DFT results

SbVS4 (C2/m); rVV10; density of states N(E) averaged over approximately EF ± 0.2 eV 0.483 states/eV per atom; spin polarization around the Fermi energy 42.06 %; maximum local spin moment 0.368 Bohr magnetons
Ta2Co3Sn, (10-10) film, about 13 Å thick (on the ordered crystal's own axes), with Ir for the outermost Co; GGA-PBEsol; work function φ 4.85 eV
molybdenum cobalt silicide MoCo3Si5 (P3m1), (11-20) surface, slab thickness = 5.7 Å; HSE; density of states N(E) averaged over approximately EF ± 0.2 eV 0.362 states/eV per atom
Zn3SbI3 (Pm), Ge_Sb defect, substitution level 1/4; r²SCAN; substitutional energy 1.24 eV
CuCd2GaS4 (I-42m); PBEsol+D3; hole conductivity effective mass (directional harmonic mean) 0.546 m₀
Fe3As (P63/mmc), (0001) surface, 8.4 Å film; r²SCAN; work function φ 4.44 eV
ZnCd4STe4 (Imm2); GGA-PBEsol; heat of formation -0.41 eV/atom
intermetallic IrNi5Zn4(110) slab (P4/mmm), slab thickness = 3.7 Å; r²SCAN; density of states N(E) averaged over approximately EF ± 0.2 eV 0.835 states/eV per atom